Simulation summary

Calculations on Cs₂TeCl₆(100) on TaON(100) with r2SCAN+rVV10 yield a work of separation of 0.283 J/m², a shortest distance across of 2.80 Å and an interface dipole of -2.62 eV.
Calculations on P4/mmm FePd(100) on I-42d CuGaS2(110) with r2SCAN+rVV10 with HSE06 band edges (remark: this method failed a lab check: a barrier's change between two metals on one substrate) yield an electron barrier of 1.03 eV and a hole barrier of 1.15 eV.